{"compound": "GaN", "system": "nearest-neighbor O_N–Li_Ga pair, charge 0, spin 1/2, about Cs symmetry, nucleus: Ga with 4 N at 1.93 to 1.95 Å, 1.94 Å from the atom with the most spin", "method": "PBEsol on HSE06 geometries", "remark": "the isotropic part lacks core polarization", "A_iso(⁶⁹Ga) [MHz]": -68.0, "axial hyperfine coupling constant b of ⁶⁹Ga (with A∥ = a + 2b) [MHz]": -1.89}
{"compound": "the aqueous cleavage of the Si-O bond of Si(OH)2-O in the ring Si(OH)2O(SiH2O)4 (a cluster model of SiO2) by HO2⁻ (keeping its O-O bond)", "system": "3 further explicit waters, etchant at 1 mol/L, associative path", "method": "ωB97M-V/C-PCM//B3LYP-D4", "remark": "this method missed its lab check", "Δ‡G at 25 °C (greatest increase from the reactants or any preceding local minimum) [kJ/mol]": 54.6, "log10 of the pseudo-first-order Eyring rate constant per bond in s⁻¹ at 25 °C and 1 mol/L etchant": 3.2}
{"compound": "clean m-HfO2(001)", "system": "F atom (bonded to Xe) of intact adsorbed XeF2, surface concentration Γ = 0.95 nm⁻²", "method": "r2SCAN+rVV10", "remark": "the surface is metastable, as it has a lower form; at best metastable, as a reacted form is lower", "d_F-Xe [angstrom]": 1.97, "height z (z = 0 at the top heavy atom of the adsorbate-free surface) [angstrom]": 3.8}
{"compound": "bixbyite In2O3", "space_group": "Ia-3", "system": "Ir on In's site, charge +3, spin 3/2, on the In site with 6 O at a mean 2.18 Å, about S6 symmetry, nucleus: In with 6 O at 2.16 to 2.24 Å, 5.08 Å from the atom with the most spin, mean of 6 alike", "method": "DD-PBE0 on HSE06 geometries", "e²Qq/h of ¹¹⁵In [MHz]": 158, "N↑ − N↓ in the atom's Voronoi cell [electrons]": 0.000}
{"compound": "splitting of Si(OH)3-OGe(OH)3 (model cluster for the oxide of SiGe) at its Si–O bond by H3PO4 together with H3O⁺ in aqueous medium", "system": "microsolvated by 3 additional H2O, c(preassociated etchant) = 1 mol/L, associative path", "method": "ωB97M-V/SMD//B3LYP-D4", "remark": "this method missed its lab check; the change with temperature is unreliable", "Δ‡G at 80 °C (greatest increase from the reactants or any preceding local minimum) [kJ/mol]": 74.7, "log10 of the Eyring rate constant per bond (s⁻¹) at 80 °C and 1 M preassociated etchant": 1.8, "Δ‡G at 160 °C (greatest increase from the reactants or any preceding local minimum) [kJ/mol]": 94.3, "log10 of the Eyring rate constant per bond (s⁻¹) at 160 °C and 1 M preassociated etchant": 1.6}
{"compound": "nickel at the coincidence-lattice interface of rhodium (111) with the (0001) face of β-phase Si3N4", "system": "1 solute per 1.56 nm², 25:3 surface unit cell match, twist angle 30°, Si3N4 strain 2% and 2%", "method": "r2SCAN", "remark": "this method missed its lab check; an idealized interface, with no sites tried inside the Si3N4; the host has moments that may be an artifact; the fracture surfaces are metastable; includes a transfer of charge that parted faces wouldn't have", "Rice-Wang change in cleavage work per impurity atom (negative when embrittling), impurity left on the Si3N4 side of the cleaved interface [eV]": 0.52, "solute-induced change in the work of separation per unit area, with the solute left on the Si3N4 fracture surface [J/m²]": 0.05}
{"compound": "otherwise H-passivated (110) surface of Si", "system": "band of the antisymmetric Ge-Cl stretch of Cl bonded to Ge (2 modes per cell) at the reacting site after the step GeCl4(g) → GeCl3* + Cl* (at two bonded surface atoms (bare Si and bare Si)), 1.3 nm² surface cell", "method": "rev-vdW-DF2", "remark": "the product may have lower forms", "average length of the stretching bonds [angstrom]": 2.183}
{"compound": "gas-phase reaction InCl3 + CH3SH → In(CH3S)Cl2 + HCl", "method": "transition-state theory with Eckart tunneling on PW6B95-D3(BJ)//ωB97X-D3(BJ)", "remark": "the same calculation in ωB97M-V missed its lab check on rates", "decadic logarithm of the reaction rate constant in cm³ per molecule per second at 100 °C in the high-pressure limit": -13.7, "decadic logarithm of the reaction rate constant in cm³ per molecule per second at 200 °C in the high-pressure limit": -13.8, "decadic logarithm of the reaction rate constant in cm³ per molecule per second at 300 °C in the high-pressure limit": -13.8, "decadic logarithm of the reaction rate constant in cm³ per molecule per second at 400 °C in the high-pressure limit": -13.8}
{"compound": "thermal ALD of Pt on Pt(111) from Pt(CH3)3Cp, then (CH3)2NNH2", "system": "doses: 10 Pa for 2 s then 100 Pa for 10 s, with 5 s purges", "method": "a mean-field microkinetic model on optB88-vdW//rev-vdW-DF2 (worse than guessing on published processes)", "remark": "this model missed its lab check; the precursor already loosens a ligand as it lands; the model has no sink for the precursor's carbon, so any that stays limits growth; no growth of Pt, with solid C favoured; that may be false, as this functional puts deposition too far uphill", "net growth per cycle (GPC) of Pt at 100 °C [atoms/nm²]": 0.00, "net growth per cycle (GPC) of Pt at 200 °C [atoms/nm²]": 0.00, "net growth per cycle (GPC) of Pt at 300 °C [atoms/nm²]": 0.00, "net growth per cycle (GPC) of Pt at 400 °C [atoms/nm²]": 0.00}
{"compound": "interstitial F in amorphous InGaZnO4 of low density (5.53 g/cm³)", "system": "mean over sites", "method": "DD-PBE0 + transition-state theory with r2SCAN prefactors", "remark": "a learned potential made the glass; not checked against measurements; a lower hop is often missed; one hop doesn't show how mobile it is", "log10 of the lowest-barrier hop rate per second, charge -1, F moving to another site, at 100 °C": -2.2, "log10 of the lowest-barrier hop rate per second, charge -1, F moving to another site, at 250 °C": 2.1, "log10 of the lowest-barrier hop rate per second, charge -1, F moving to another site, at 400 °C": 4.5}
{"compound": "TaN", "space_group": "P-6m2", "system": "interstitial Ga", "method": "r2SCAN", "remark": "not checked against measurements; it pushes an atom of N off its site", "dissolution energy of Ga, referenced to bulk Ga [eV]": 10.61}
{"compound": "SiGe (F-43m) with V on 3.12% of the Si sites (7.3×10²⁰ cm⁻³)", "system": "ordered alloy, periodic array of neutral dopants, at the undoped r2SCAN lattice, no spin-orbit coupling", "method": "LAK on r2SCAN geometries", "remark": "not checked against measurements", "majority-spin V d level center in the VB relative to the VBM [eV]": -0.58, "bottom of the majority-spin V d level in the valence band (above the valence band edge) [eV]": -1.18, "top of the majority-spin V d level in the valence band above the valence band edge [eV]": -0.33, "occupation of the V d state in the valence band, majority-spin channel [%]": 100, "share on V of the majority-spin V d level in the valence band [%]": 56}
{"compound": "the reaction Ta(CH3)3Cl2* → Ta(CH3)3Cl* + Cl* on Si-terminated TaSi2(10-12) precovered with 17.7 Ta per nm²", "system": "1.53 nm² cell", "method": "RPBE//rev-vdW-DF2", "remark": "the layer has a lower arrangement that the search missed; the barrier may be far too high, as the path may not begin at the reactant's lowest pose; the surface itself rearranges", "TS energy vs. gas-phase reactant [eV]": -2.66, "change in transition-state energy from the clean surface, with both energies relative to the gas [eV]": -3.76}
{"compound": "clean W(110) surface", "system": "surface W atom (bonded to 10 W, and to 2 C of the adsorbate; 0.1 Å above the adsorbate-free surface's top heavy atom) beside intact adsorbed Ru(EtCp)2, surface concentration Γ = 0.88 nm⁻²", "method": "r2SCAN ΔSCF on r2SCAN+rVV10 geometries", "remark": "its lab check passed, but had no case like this; partly dissociated, with a bond stretched by over 18%", "W 4f7/2 core-level shift with respect to the substrate line [eV]": -0.20, "initial-state term of ΔE_B(W 4f7/2) relative to the substrate line [eV]": -0.07}
{"compound": "Si2N2O", "space_group": "Cmc2_1", "system": "point defect Sc_Si, charge 0, spin 1/2, about C1 symmetry, nucleus: Sc with 1 O at 1.87 Å and 4 N at 1.98 to 2.86 Å, part of the defect, 2.19 Å from the atom with the most spin", "method": "HSE06", "remark": "transition-metal guests' couplings missed their lab check", "weakest principal component of the scandium-45 hyperfine interaction [MHz]": -20.9, "scandium-45 principal hyperfine parameter of second-largest magnitude [MHz]": -22.2, "scandium-45 principal hyperfine parameter of greatest magnitude [MHz]": -23.5, "⁴⁵Sc contact hyperfine coupling due to core spin polarization [MHz]": 1.30}
{"compound": "SiO2 (α-cristobalite) (101) having 4.9 F per nm², with HF added at 3.7 per nm²", "system": "recoil ejection of SiF2(OH) from the surface, SiF2(OH) recoiling as a unit along the outward normal, bound to the surface by 1 Si–O bond, its Si initially 1.03 Å below the uppermost atom, 1.63 nm² supercell at 0 K", "method": "r2SCAN", "average Bader charge on the bonded O neighbours prior to recoil [e]": -1.61}